Calculated properties

We ran r²SCAN on Pca2₁ Hf0.5Zr0.5O2 with Y on 3.12% and P on 3.12% of the cation sites (stress-free, one quasi-random Hf15Zr15YPO64 cell) and found that its average clamped static dielectric constant is 24.0, its static dielectric tensor component ε_11 at fixed strain, with 1 along the long axis a is 20.5, its ε_22(0), electronic plus ionic, at fixed strain is 25.4 and its static dielectric constant parallel to the polarization axis c at constant strain is 26.2.
When tetragonal HfO2 (P42/nmc) whose cation sites are 12.5% Y and 6.25% Ge and whose O sites are 3.12% vacant for charge compensation (stress-free, one quasi-random Hf26Y4Ge2O62 cell) is calculated with r²SCAN (remark: the same calculation in r2SCAN+rVV10 missed its lab check; the tetragonal cell is distorted, and is tetragonal only on average), the average clamped static dielectric constant is 31.7, the smallest principal component of the clamped static dielectric tensor is 26.7, the intermediate principal static dielectric constant (strain-clamped) is 31.6 and the ε_max^S (static, largest principal value) is 36.7.
When ZrO2:Ge,Ti (6.25 and 6.25 cat%, respectively) in the monoclinic P21/c phase (stress-free, one quasi-random Zr28Ge2Ti2O64 cell) is calculated with LDA, the average clamped static dielectric constant is 21.1, the smallest principal component of the clamped static dielectric tensor is 17.3, the intermediate principal static dielectric constant (strain-clamped) is 21.8 and the ε_max^S (static, largest principal value) is 24.2.
When monoclinic (P21/c) Hf0.5Zr0.5O2 with Al on 6.25% of the cation sites and P on 6.25% of the cation sites (stress-free, one quasi-random Hf14Zr14Al2P2O64 cell) is calculated with HSE06 (remark: a more distorted form of the stress-free monoclinic phase is lower), the average clamped static dielectric constant is 17.4, the smallest principal component of the clamped static dielectric tensor is 15.1, the intermediate principal static dielectric constant (strain-clamped) is 17.2 and the ε_max^S (static, largest principal value) is 20.0.
When a perovskite SrZrO3 supercell of 8 formula units with 2 Zr replaced by Ga and 1 O removed (lowest arrangement found, stress-free, space group Amm2, pseudocubic axes a ≤ b ≤ c, single domain at 0 K and fixed strain) is calculated with r2SCAN+rVV10 with PBEsol's Born charges and ε∞ (remark: this method missed its lab check; the cell is polar, so this may be a frozen ferroelectric's response), the ⟨ε_s⟩ is 31.6, the static k-value in the a direction is 30.6, the static dielectric constant along b is 30.6 and the c-axis static dielectric constant is 33.7.
When polar orthorhombic (Pca21) ZrO2 with Y on 12.5% of the cation sites and compensating vacancies on 3.12% of the O sites ((001) film at 0% biaxial strain, one quasi-random Zr28Y4O62 cell) is calculated with GGA-PBEsol (remark: not checked against measurements; a more distorted form of the stress-free polar phase is lower), the average clamped static dielectric constant is 26.7, the static dielectric constant normal to the film at fixed strain is 31.3, the mean optical dielectric constant is 5.28, the static dielectric tensor component ε_11 at fixed strain, with 1 along the long axis a is 21.8, the ε_22(0), electronic plus ionic, at fixed strain is 26.9 and the static dielectric constant parallel to the polarization axis c at constant strain is 31.3.
When Pca2₁ HfO2 with Ba on 3.12% and W on 3.12% of the cation sites (stress-free, one quasi-random Hf30BaWO64 cell) is calculated with r²SCAN, the average clamped static dielectric constant is 24.2, the static dielectric tensor component ε_11 at fixed strain, with 1 along the long axis a is 20.8, the ε_22(0), electronic plus ionic, at fixed strain is 26.9 and the static dielectric constant parallel to the polarization axis c at constant strain is 24.9.
When tetragonal (P42/nmc) Hf0.5Zr0.5O2 with Ho on 18.8% of the cation sites and compensating vacancies on 4.69% of the O sites (stress-free, one quasi-random Hf13Zr13Ho6O61 cell) is calculated with LDA (remark: the same calculation in r2SCAN+rVV10 missed its lab check; the tetragonal cell is distorted, and is tetragonal only on average; nearer to cubic than to tetragonal), the average clamped static dielectric constant is 27.9, the smallest principal component of the clamped static dielectric tensor is 25.5, the intermediate principal static dielectric constant (strain-clamped) is 27.2 and the ε_max^S (static, largest principal value) is 31.0.
When m-ZrO2 in P21/c with S replacing anions on 1.56% of anion sites (stress-free, Zr32O63S cell) is calculated with GGA-PBEsol, the average clamped static dielectric constant is 21.6, the smallest principal component of the clamped static dielectric tensor is 17.5, the intermediate principal static dielectric constant (strain-clamped) is 22.4 and the ε_max^S (static, largest principal value) is 24.8.
When HfO2:Al,W (6.25 and 3.12 cat%, respectively) in the monoclinic P21/c phase (stress-free, one quasi-random Hf29Al2WO64 cell) is calculated with LDA, the average clamped static dielectric constant is 18.0, the smallest principal component of the clamped static dielectric tensor is 14.8, the intermediate principal static dielectric constant (strain-clamped) is 18.7 and the ε_max^S (static, largest principal value) is 20.6.
We ran LDA on tetragonal (P42/nmc) HfO2 with Mg on 6.25% of the cation sites and Nb on 12.5% of the cation sites (stress-free, one quasi-random Hf26Nb4Mg2O64 cell) (remark: the same calculation in r2SCAN+rVV10 missed its lab check; the tetragonal cell is distorted, and is tetragonal only on average; the cell is held, and may deform if free) and found that its average clamped static dielectric constant is 44.0, its smallest principal component of the clamped static dielectric tensor is 19.6, its intermediate principal static dielectric constant (strain-clamped) is 52.1 and its ε_max^S (static, largest principal value) is 60.3.
When RP-phase Sr5Ti4O13 with 2 of its Ti exchanged for Al and 1 O removed, per 2 formula units (lowest arrangement found, stress-free, space group C2, the ideal Ruddlesden-Popper cell's axes a ≤ b, single domain at 0 K and fixed strain) is calculated with LDA (remark: the same calculation in r2SCAN+rVV10 missed its lab check), the ⟨ε_s⟩ is 63.2, the static k-value in the a direction is 79.5, the static dielectric constant along b is 80.6 and the c-axis static dielectric constant is 29.4.